Formula & Case & Functional & Remark & Hf 4f7/2 BE shift from the substrate signal [eV] & Hf 4f7/2 CLS in the initial-state approximation, relative to the substrate peak [eV] & Core-hole screening contribution to the Hf 4f7/2 BE shift relative to the substrate signal [eV] \\
\hline
hydroxylated monoclinic HfO2(001), with 7.6 bridging OH per nm² & surface Hf atom (bonded to 7 O; 1.3 Å below the adsorbate-free surface's top heavy atom) beside reacted XeF2 (split into Xe (with no bond to the surface) and 2 × F (on Hf)), coverage 0.95 per nm² & r²SCAN ΔSCF on r²SCAN+rVV10 geometries & its lab check passed, but had no case like this; other products may be lower; less sure for a transition metal in a compound & 0.35 & 0.14 & 0.21 \\